First-principles data

DFT (PBE) gives ScCoSi₂ (Pnma) a formation energy per atom of -0.74 eV per atom.
rev-vdW-DF2 gives KAsSeS (Cc) a formation energy per atom of -0.66 eV per atom.
DFT (r2SCAN) gives FeRhSe₄ (P2₁/c) a formation energy per atom of -0.37 eV per atom.
hybrid DFT (HSE06) predicts that Yb₂AlTaO₆ (P2₁/c) has a formation energy per atom of -3.12 eV per atom.
DFT (r2SCAN) gives LuY₂H₆ (P4/nmm) a formation energy per atom of -0.78 eV per atom.
Measurements on CoO (Fm-3m) find a formation enthalpy of -1.24 eV/atom (cubic, 298 K). HSE06+D3 predicts that rock-salt CoO (Fm-3m) has a formation energy per atom of -1.46 eV per atom.
DFT (r2SCAN) predicts that Te2Cl (Pnma) has a formation energy per atom of -0.30 eV per atom.
DFT (r2SCAN) predicts that Li₂TcCl₆ (C2) has a formation energy per atom of -1.48 eV per atom.
hybrid DFT (HSE06) predicts that Na₂CuP (P6₃/mmc) has a formation energy per atom of -0.33 eV per atom.
r²SCAN+D4 predicts that Ge₂H₃Br₂ (R3) has a formation energy per atom of -0.17 eV per atom.
DFT (r2SCAN) predicts that Mn₆PdBi₆ (P-62m) has a formation energy per atom of -0.04 eV per atom.
Experimentally, V4O7 (P-1) has a formation enthalpy of -2.49 eV/atom (298 K). r²SCAN+U predicts that tetravanadium heptoxide (P2₁/c) has a formation energy per atom of -2.42 eV per atom.
r²SCAN+rVV10 gives NbTe₂Br₆ (P-1) a formation energy per atom of -0.71 eV per atom.
DFT (r2SCAN) predicts that NaCrF₃ (Pnma) has a formation energy per atom of -2.81 eV per atom.
Experiment gives MgSO4 (Cmcm) a formation enthalpy of -1284.9 kJ/mol (298 K). r²SCAN+rVV10 gives MgSO4 (Cmcm) a formation energy per atom of -2.18 eV per atom.
Experiment gives FeTe2 (ε, Pnnm) a formation enthalpy of -17.3 kcal/mol (298 K). DFT (r2SCAN) gives marcasite iron ditelluride (Pnnm) (spin-restricted) a formation energy per atom of -0.07 eV per atom.